Calculated properties

According to DFT (r2SCAN), Pd at the Σ27(115)[1-10] STGB in fcc Cu (substituted for the most compressed Cu atom, one solute atom per 1.00 nm² of grain boundary) (remark: this method missed its lab check) has an E_seg relative to a substitutional site in bulk Cu (negative if bound) of 0.16 eV.